DFT-PBE run on Na₂ThP₂ in P-3m1, trigonal finished: enthalpy of formation = -0.9 eV per atom
r2SCAN+rVV10 run on ReO3-type aluminium trifluoride, (211) slab finished: VBM depth below vacuum = 10.4 eV